## Ag1 Ru7 in P4/mmm, tetragonal, on the lattice of AgCu7
HSE results
mean density of states in a window of roughly ±0.2 eV centred on EF: 0.677 states/eV per atom

## MgSe2 in Pnnm, on the lattice of MgTe2
GGA-PBEsol results
remark: without LO-TO splitting
highest Γ-point phonon frequency: 235 cm⁻¹

## Ag2 In3 Li1 O6 in C2/m, monoclinic
GGA-PBEsol results
transverse elastic wave velocity in the polycrystal: 2.118 km s⁻¹
Debye temperature ΘD from the average sound velocity: 292.9 K

## Cu4 Ir1 Ti1 in F-43m, cubic
r2SCAN+rVV10 results
mean density of states in a window of roughly ±0.2 eV centred on EF: 0.776 states/eV per atom